Simulation summary

Compound  Space group  System  Functional  Remark  Result
cubic diamond (C)  -  interstitial silicon diffusion, path: the lowest for long-range travel, charge 0  PBEsol  a change of spin could lower the barrier  migration barrier 5.97 eV
gaseous IrHF  -  name: fluorohydridoiridium  CCSD(T)//ωB97X-D3(BJ)  not checked against measurements  first VDE of the corresponding monoanion 2.82 eV
pristine am-InGaZnO₄ surface  -  C atom (in C6H15O3Si; bonded to 2 H, O and C; one of 3 alike) of reacted Si(OEt)4 (split into C6H15O3Si (on O and Zn) and C2H5O (on Zn)), coverage 0.86 per nm²  r2SCAN on r2SCAN+rVV10 geometries  one small patch, and a learned potential made the glass; other products may be lower  ground-state QTAIM charge of C 0.56 e; QTAIM charge of C in the presence of the core hole, including the hole's charge -0.57 e; ΔN_Bader of the adsorbate (core-hole state minus ground state, overestimates charge transfer) 0.13; peak-to-peak variation of the initial-state carbon 1s shift among like atoms 0.30 eV
amorphous Si₄₀O₄₀N₁₈C₁₀H₁₄ cell representing SiOCN with 11 at.% H  -  reaction Si-N + H2O → Si-OH + H-N of one molecule with one Si-N bond, at the bond with the lowest transition state found  PBE0-D3(BJ) on r2SCAN+rVV10 geometries  barely checked against measurements; the glass is a bond-switching model; probably about 0.2 eV too low, to judge by coupled cluster on molecules; the attacked bond doesn't fully break  E_act with respect to the molecule's most favorable state next to the bond 0.83 eV
W native oxide, modeled as a-WO₃ with 4.1 OH/nm²  -  reaction OH* + aniline → NHPh* + H2O, 1.46 nm² cell, gas at 10 Pa  transition-state theory on r2SCAN+rVV10  this method missed its lab check on sticking probabilities; an upper limit; from a constrained structure, not a true saddle; one patch of a glass that a learned potential made; with estimated vibrations  log10 of the site-normalized net reaction rate in s⁻¹ at 150 °C, with competing channels neglected -9.5; log10 of the site-normalized net reaction rate in s⁻¹ at 250 °C, with competing channels neglected -7.8; log10 of the site-normalized net reaction rate in s⁻¹ at 350 °C, with competing channels neglected -6.7; log10 of the site-normalized net reaction rate in s⁻¹ at 450 °C, with competing channels neglected -5.8
CoSi₂  Fm3̄m  Ta_Co defect, rich limits set by the pure elements or spontaneous vacancies, ignoring other compounds  RPBE on r2SCAN geometries  not checked against measurements  E_sol(Ta), Co-rich, μ_Ta = E_bulk(Ta) 2.81 eV; E_sol(Ta), Si-rich, μ_Ta = E_bulk(Ta) 1.57 eV
•Ga≡N3 defect near the interface of SiO₂ on polar-face GaN  -  0.7 Å into the GaN from interface 1, the Ga face, (0001), of GaN against SiO2, total charge 0, reaction: Ga• + H2O → Ga-OH + H  RPBE  one path at one site in one model; the released atom ends up bonded, not free; the end is hardly a minimum; the end differs between HSE06 and r2SCAN; not checked against measurements  final-state energy, EFS, with the bare neutral dangling bond and H₂O in the gas phase as the energy zero 1.05 eV
Si-Si bond-breaking attack of H₂F₃⁻(aq) on the SiH(SiH₃)₂-SiH₃ cluster model of silicon  -  3 further explicit waters, etchant at 1 mol/L, associative path  ωB97M-V/C-PCM//B3LYP-D4  this method missed its lab check  free energy of the pre-reaction complex with respect to the isolated reactants at 25 °C 35.4 kJ mol⁻¹; Gibbs activation energy ΔG‡ of TS1 measured from the separate reactants (3 H transfers with formation of the Si-F bond, 25 °C) 90.6 kJ mol⁻¹; ΔG of the adduct intermediate with respect to the separate reactants at 25 °C 76.3 kJ mol⁻¹; ΔG(25 °C) for separated reactants → TS2 (2 H transfers accompanying Si–Si cleavage) 122.0 kJ mol⁻¹; Gibbs free energy change from the separated reactants to the product complex at 25 °C -39.5 kJ mol⁻¹